First-principles data

1. dissociation of adsorbed MoO<sub>2</sub>Cl<sub>2</sub> into adsorbed MoO<sub>2</sub>Cl and Cl on H-precovered Mo(110) (10.7 H atoms per nm²), slab cell with a surface area of 1.12 nm²: harmonic transition-state theory on optB88-vdW//rev-vdW-DF2 (remark: the same calculation in rev-vdW-DF2 missed its lab check on clean surfaces' barriers; may be too fast, as any rise to the separated fragments isn't counted) log10 of the reactive sticking probability at 300 °C, assuming no blocking by the layer 0.0
2. the reaction RuCp2* → Ru(Cp)* + (Cp)* on Ru(0001) precovered with 10.1 H per nm², 1.59 nm² cell: harmonic transition-state theory on RPBE//rev-vdW-DF2 (remark: the search may have missed a lower arrangement of the layer; DFT didn't follow the whole path; may be too fast, as any rise to the separated fragments isn't counted) log10 of the reactive sticking probability at 300 °C, assuming no blocking by the layer -23.8